First-principles data

Formula & Space group & System & Method & Remark & Result & observed \\
\hline
In3PAs2 & I-4m2 & neutral In-on-P antisite, under -1.5% of biaxial strain in the (001) plane, 30-atom cell, from the pure elements & DFT-PBE & doubtful: it includes the strain energy of another functional's geometry & ΔE_f 2.42 eV & - \\
quartz-type GeO2 & - & (0001) slab, 5.7 Å film & DFT-PBE & - & calculated VBM–CBM gap 1.96 eV & bulk GeO2 (hexagonal, quartz type, P3121): band gap = 6.6 eV \\
orthorhombic B4Cr3 & No. 71 & (100) slab, 7.2 Å film & DFT-PBEsol & doubtful & surface energy σ 4.02 J m-2 & - \\
monoclinic S2Se4Sn3 & No. 8 & - & PBE+D3(BJ) & - & cell length a 13.56 angstrom; cell length b 3.779 angstrom; unit-cell edge length c 8.843 angstrom; D_calc 5.549 g/cc; mean NN distance 2.652 angstrom; lattice angle β of the conventional cell 103.5 ° & - \\
GaH2LiNa & - & (110)-oriented slab, about 8 Å thick (on the ordered crystal's own axes) & DFT-PBE & doubtful & density of states within about 0.2 eV of the Fermi energy 0.094 states/eV per atom & - \\
B20 RhSi & No. 198 & Sb_Si, 1 in 16 & DFT (LDA) & doubtful: it includes the strain energy of another functional's geometry & ΔE_sub 1.90 eV & - \\
trigonal AsIn2Sb & No. 156 & (11-20) slab, 4.4 Å film & DFT-r2SCAN & - & CBM depth below vacuum 3.55 eV & - \\
La2YScO6 & R3 & - & SevenNet-l3i5+D3(BJ) (machine-learned potential) & - & formation energy per atom -3.56 eV/atom & - \\
tetragonal GaInTe4Zn & No. 82 & - & DFT-r2SCAN & - & orientationally averaged effective hole mass (harmonic average) 0.245 m_e; enthalpy of mixing ΔH_mix from the I-4 end members ZnIn2Te4 and ZnGa2Te4 3.618 meV atom⁻¹ & - \\
orthorhombic GePd2Si & No. 31 & (100) slab, 7.0 Å film & DFT-PBE & - & density of states within about 0.2 eV of the Fermi energy 0.374 states/eV per atom & - \\
rhombohedral BrHg2P & No. 160 & 2D sheet, 2 layers & PBE+D3(BJ) & - & energy of cleavage 0.33 J m-2 & - \\
SrZn2Sb2 & P-3m1 & neutral Sb vacancy, 30-atom cell & DFT-PBEsol & - & mean outward displacement of first-shell atoms from the defect site -0.384 angstrom; largest atomic shift in the host crystal 1.075 angstrom & - \\